First-principles data

amorphous InGaZnO4 of low density (5.53 g/cm³), O atom (bonded to 3 In and 1 Zn; 3.87 Å from the defect) at an O vacancy holding one H (charge +1; as H on metal; the missing O was bonded to 2 In and 1 Ga; nearest metals Ga at 2.0 Å, In at 2.1 Å, In at 2.7 Å, Ga at 3.0 Å and Zn at 3.3 Å)
functional: r2SCAN meta-GGA
remark: such values missed their lab check; a learned potential made the glass
¹⁷O NMR quadrupolar coupling parameter C_Q: 2.18 MHz
quadrupolar asymmetry: 0.69

gas-phase reaction CuCp(py) → CuCp + pyridine, py: pyridine
functional: a collision-limit estimate on CCSD(T)//PBE0-D3(BJ)
remark: not checked against measurements
log10(k∞,max/s⁻¹) at 200 °C: -2.8
log10(k∞,max/s⁻¹) at 300 °C: 0.7
log10(k∞,max/s⁻¹) at 400 °C: 3.1

interstitial H in amorphous In-Ga-Zn-O with an In:Ga:Zn atomic ratio of 5:1:6, N = 162 atoms, sample 4
functional: r2SCAN meta-GGA
remark: a learned potential made the glass; not checked against measurements; the RPA puts such levels lower in energy
energy below the CB edge at which the formation energies of the most stable +1 site and the most stable -1 site cross (hydride only for charge -1): -1.10 eV
(+1/-1) charge transition level below the conduction band minimum, between the most stable site of each charge state: -0.90 eV

isolated slab of 6 cation layers cleaved from bulk brookite TiO<sub>2</sub> parallel to (100), indices referred to a 9.2 × 5.4 × 5.1 Å cell, 1 O adsorbed as peroxide per 28 Å² surface cell on each side
functional: PBEsol on r2SCAN+rVV10 geometries
remark: not checked against measurements; these methods wrongly put other TiO2 phases below rutile
relative energy (bulk P42/mnm rutile plus free O<sub>2</sub> at 0 K taken as zero): 296.2 meV per cation
bulk energy difference ΔE (parent crystal minus P42/mnm rutile): -41.9 meV per cation

reactant complex of the gas-phase reaction Hf(CH3O)3Cp + SiH3NHSiH3 → Hf(N(SiH3)2)(CH3O)3 + CpH, singlet; second reactant: a molecular model of an imide bridge; surface modeled: silicon nitride
functional: r2SCAN-D4//ωB97X-D3(BJ)
remark: not checked against measurements
enthalpy relative to the separated reactants at 298 K: -25.3 kJ mol⁻¹

beta-Si<sub>3</sub>N<sub>4</sub>, substitutional Al on the Si site paired with substitutional C on the Si site, charge state 0, C1 symmetry
functional: RPBE at r2SCAN's lattice
mean C–N distance (defect C to 3 N neighbours): 1.390 Å

the gas-phase reaction BiMe2(NEt2) → BiMe2 + NEt2
functional: ωB97M(2)//PBE0-D3(BJ)
remark: not checked against measurements
bond dissociation enthalpy (BDE) at 298 K: 182.7 kJ mol⁻¹

isolated neutral F–S atom pair, lowest-lying state found, measured from the free-atom dissociation limit
functional: scalar-relativistic Hartree-Fock
remark: not checked against measurements
interatomic potential energy U(r) at r = 0.1 Å: 10724.4 eV
interatomic potential energy U(r) at r = 0.125 Å: 7533.3 eV
interatomic potential energy U(r) at r = 0.15 Å: 5568.9 eV
interatomic potential energy U(r) at r = 0.2 Å: 3317.0 eV
interatomic potential energy U(r) at r = 0.25 Å: 2097.1 eV
interatomic potential energy U(r) at r = 0.3 Å: 1385.6 eV